Crystal & Space group & Case & Functional & Mean phonon thermal conductivity κ$_{ph}$ at a temperature of 300 K [W/(m K)] & Lattice contribution to the thermal conductivity normal to the c axis at room temperature [W/(m K)] & Lattice thermal conductivity κ$_{L}$ along c at room temperature [W/(m K)] & Directionally averaged lattice thermal conductivity at room temperature without isotope scattering [W/(m K)] \\
\hline
ScAl$_{5}$N$_{6}$ & P3m1, #156 & biaxially strained by +3% in the (0001) plane & PET-OMAD-S (machine-learned potential) & 80.29 & 97.93 & 45.02 & 80.34 \\